Computed values

Task: estimate the r2SCAN result for Rh4Sb3Te5 (R3).
Answer: number of electrons in occupied 4d states per Rh atom 8.3, occupied Rh 4d band centre relative to E_F -3.18 eV, number of electrons in occupied 5s states per Sb atom 1.7, occupied Sb 5s band centre relative to E_F -9.78 eV, number of electrons in occupied 5p states per Sb atom 3.2 and occupied Sb 5p band centre relative to E_F -3.72 eV

Q: What does r2SCAN give for Zr₃Al₅ (Cmcm)?
A: The number of electrons in occupied 4d states per Zr atom is 3.3, the occupied Zr 4d band centre relative to E_F is -1.87 eV, the number of electrons in occupied 3p states per Al atom is 2.2 and the occupied Al 3p band centre relative to E_F is -3.03 eV.

Q: What does r2SCAN give for Y₆Pt₂Al (Immm)?
A: The number of electrons in occupied 4d states per Y atom is 2.0, the occupied Y 4d band centre relative to E_F is -1.75 eV, the number of electrons in occupied 5d states per Pt atom is 8.9, the occupied Pt 5d band centre relative to E_F is -3.85 eV, the number of electrons in occupied 3p states per Al atom is 2.6 and the occupied Al 3p band centre relative to E_F is -1.69 eV.

Task: estimate the r2SCAN result for Co₂Al₃Si (Fd3̄m).
Answer: number of electrons in occupied 3d states per Co atom 8.1, occupied Co 3d band centre relative to E_F -2.52 eV, number of electrons in occupied 3p states per Al atom 2.2, occupied Al 3p band centre relative to E_F -5.13 eV, number of electrons in occupied 3p states per Si atom 2.9 and occupied Si 3p band centre relative to E_F -5.60 eV

Task: estimate the r2SCAN result for Ta₆NiAu (Pm3̄).
Answer: number of electrons in occupied 5d states per Ta atom 4.1, occupied Ta 5d band centre relative to E_F -2.42 eV, number of electrons in occupied 3d states per Ni atom 8.7, occupied Ni 3d band centre relative to E_F -2.32 eV, number of electrons in occupied 5d states per Au atom 9.3 and occupied Au 5d band centre relative to E_F -6.33 eV

Q: What does r2SCAN+rVV10 give for C₆H₄BrNO₃ (P2₁/c)?
A: The number of electrons in occupied 2p states per C atom is 2.6, the mean energy of the filled carbon 2p states measured from the valence band edge is -5.32 eV, the number of electrons in occupied 1s states per H atom is 0.7, the mean energy of the filled hydrogen 1s states measured from the valence band edge is -6.65 eV, the number of electrons in occupied 2p states per O atom is 4.3 and the mean energy of the filled oxygen 2p states measured from the valence band edge is -4.41 eV.

Task: estimate the r2SCAN result for Mg₂AgN (Cmcm).
Answer: number of electrons in occupied 4d states per Ag atom 9.9, occupied Ag 4d band centre relative to E_F -5.09 eV, number of electrons in occupied 2p states per N atom 5.0 and occupied N 2p band centre relative to E_F -3.09 eV

Q: What does r2SCAN give for SrCa₂Ag₄ (Immm)?
A: The number of electrons in occupied 4d states per Ag atom is 9.9 and the occupied Ag 4d band centre relative to E_F is -5.02 eV.

Q: What does r2SCAN give for Na₂CaMg(PO₄)₂ (P2₁/c)?
A: The number of electrons in occupied 3p states per P atom is 1.0, the mean energy of the filled phosphorus 3p states measured from the valence band edge is -4.73 eV, the number of electrons in occupied 2p states per O atom is 5.2 and the mean energy of the filled oxygen 2p states measured from the valence band edge is -2.42 eV.

Q: What does r2SCAN give for Ag₂Ga₄Al₃ (C2/m)?
A: The number of electrons in occupied 4d states per Ag atom is 9.7, the occupied Ag 4d band centre relative to E_F is -5.60 eV, the number of electrons in occupied 4s states per Ga atom is 1.2, the occupied Ga 4s band centre relative to E_F is -5.89 eV, the number of electrons in occupied 4p states per Ga atom is 2.0 and the occupied Ga 4p band centre relative to E_F is -3.69 eV.

Q: What does r2SCAN give for AcWN₃ (R3c)?
A: The number of electrons in occupied 2p states per N atom is 4.0 and the mean energy of the filled nitrogen 2p states measured from the valence band edge is -2.87 eV.

Task: estimate the r2SCAN+U result for MnNpO₄(OH)₂ (P1̄).
Answer: number of electrons in occupied 3d states per Mn atom 4.8, mean energy of the filled manganese 3d states measured from the valence band edge -3.51 eV, number of electrons in occupied 6d states per Np atom 1.7, mean energy of the filled neptunium 6d states measured from the valence band edge -4.03 eV, number of electrons in occupied 5f states per Np atom 3.5 and mean energy of the filled neptunium 5f states measured from the valence band edge -2.57 eV

Q: What does r2SCAN give for Mg₆AgSn (P4/mmm)?
A: The number of electrons in occupied 4d states per Ag atom is 9.9, the occupied Ag 4d band centre relative to E_F is -5.27 eV, the number of electrons in occupied 5s states per Sn atom is 1.8, the occupied Sn 5s band centre relative to E_F is -7.50 eV, the number of electrons in occupied 5p states per Sn atom is 4.2 and the occupied Sn 5p band centre relative to E_F is -2.76 eV.

Task: estimate the r2SCAN result for RhPd₆Pt₅ (Immm).
Answer: number of electrons in occupied 4d states per Rh atom 8.1, occupied Rh 4d band centre relative to E_F -2.62 eV, number of electrons in occupied 4d states per Pd atom 9.2, occupied Pd 4d band centre relative to E_F -2.88 eV, number of electrons in occupied 5d states per Pt atom 8.9 and occupied Pt 5d band centre relative to E_F -3.13 eV

Q: What does r2SCAN give for Y₂PtZn₂ (C2/m)?
A: The number of electrons in occupied 4d states per Y atom is 2.3, the occupied Y 4d band centre relative to E_F is -2.15 eV, the number of electrons in occupied 5d states per Pt atom is 9.1, the occupied Pt 5d band centre relative to E_F is -3.65 eV, the number of electrons in occupied 3d states per Zn atom is 9.9 and the occupied Zn 3d band centre relative to E_F is -7.38 eV.

Q: What does r2SCAN give for HfV2H4 (I41/a)?
A: The number of electrons in occupied 5d states per Hf atom is 3.3, the occupied Hf 5d band centre relative to E_F is -3.93 eV, the number of electrons in occupied 3d states per V atom is 4.0, the occupied V 3d band centre relative to E_F is -2.00 eV, the number of electrons in occupied 1s states per H atom is 1.1 and the occupied H 1s band centre relative to E_F is -7.11 eV.

Task: estimate the r2SCAN result for TiPd9Te2 (P4/mmm).
Answer: number of electrons in occupied 3d states per Ti atom 2.6, occupied Ti 3d band centre relative to E_F -2.66 eV, number of electrons in occupied 4d states per Pd atom 9.3, occupied Pd 4d band centre relative to E_F -2.81 eV, number of electrons in occupied 5s states per Te atom 1.8 and occupied Te 5s band centre relative to E_F -12.34 eV

Task: estimate the r2SCAN result for Zn₆Ga₁₂Al (R3̄).
Answer: number of electrons in occupied 3d states per Zn atom 9.9, occupied Zn 3d band centre relative to E_F -7.89 eV, number of electrons in occupied 4s states per Ga atom 1.2, occupied Ga 4s band centre relative to E_F -6.17 eV, number of electrons in occupied 4p states per Ga atom 2.3 and occupied Ga 4p band centre relative to E_F -3.98 eV

Task: estimate the r2SCAN+rVV10 result for C₁₄H₁₃NO₆Zn (P1̄).
Answer: number of electrons in occupied 2p states per N atom 3.7, mean energy of the filled nitrogen 2p states measured from the valence band edge -4.37 eV, number of electrons in occupied 1s states per H atom 0.6, mean energy of the filled hydrogen 1s states measured from the valence band edge -5.40 eV, number of electrons in occupied 3d states per Zn atom 10 and mean energy of the filled zinc 3d states measured from the valence band edge -4.14 eV

Q: What does r2SCAN give for LaMgCu₁₇ (R3m)?
A: The number of electrons in occupied 5d states per La atom is 2.5, the occupied La 5d band centre relative to E_F is -3.21 eV, the number of electrons in occupied 4f states per La atom is 0.2, the occupied La 4f band centre relative to E_F is -2.45 eV, the number of electrons in occupied 3d states per Cu atom is 9.8 and the occupied Cu 3d band centre relative to E_F is -3.16 eV.

Task: estimate the r2SCAN+rVV10 result for Sr₃SiH₂ (Cmcm).
Answer: number of electrons in occupied 3p states per Si atom 4.3, mean energy of the filled silicon 3p states measured from the valence band edge -0.58 eV, number of electrons in occupied 1s states per H atom 1.6 and mean energy of the filled hydrogen 1s states measured from the valence band edge -3.50 eV

Q: What does r2SCAN give for Bi2CdPtO6 (R3)?
A: The number of electrons in occupied 5d states per Pt atom is 7.6, the mean energy of the filled platinum 5d states measured from the valence band edge is -3.80 eV, the number of electrons in occupied 2p states per O atom is 5.0 and the mean energy of the filled oxygen 2p states measured from the valence band edge is -3.51 eV.

Q: What does r2SCAN+rVV10 give for Sr₂La₄Sb₃N₂ (I4/mmm)?
A: The number of electrons in occupied 5p states per Sb atom is 4.2, the occupied Sb 5p band centre relative to E_F is -2.17 eV, the number of electrons in occupied 2p states per N atom is 4.0 and the occupied N 2p band centre relative to E_F is -2.51 eV.

Task: estimate the r2SCAN result for NpFe₂Si₂ (I4/mmm).
Answer: number of electrons in occupied 6d states per Np atom 2.7, occupied Np 6d band centre relative to E_F -3.05 eV, number of electrons in occupied 5f states per Np atom 4.0, occupied Np 5f band centre relative to E_F -0.82 eV, number of electrons in occupied 3d states per Fe atom 6.8 and occupied Fe 3d band centre relative to E_F -2.39 eV